Computed values

Crystal	Symmetry	Method	Remark	Energy of mixing ΔE_mix (reference states: Ba3AlO and Sr3AlO, both in space group Pm-3m) [meV per atom]
Ba2SrAlO	P4/mmm	r²SCAN-L	doubtful: it includes the strain energy of another functional's geometry	7.431